Simulation summary

crystal & symmetry & method & result \\
\hline
SrRh6Sb4 & P-6m2 & r2SCAN meta-GGA & density of states at the Fermi energy 0.53 per eV per atom \\
CaKCsF$_{4}$ & #107 & r2SCAN meta-GGA & in-plane electron effective mass m*$_{ab}$ 0.52 m_e; effective electron mass in the c direction 0.60 m_e \\